DFT results

- InGaZnO4 (amorphous), In atom (bonded to 6 O; 3.03 Å from the defect) at interstitial H (charge -1; as a hydroxyl; nearest metals Ga at 2.6 Å, Zn at 2.6 Å, Zn at 2.7 Å, In at 3.0 Å and Ga at 3.2 Å): r2SCAN (remark: such values missed their lab check, which had only other elements; a learned potential made the glass; it may ionize in a larger cell; metals trap two of the electrons, and in HSE06 such forms are almost never as stable as charge +1; includes a lasting rearrangement of the glass; the sign means little, as η is near 1) quadrupole coupling C_Q of ¹¹⁵In -182 MHz, field-gradient asymmetry η 0.96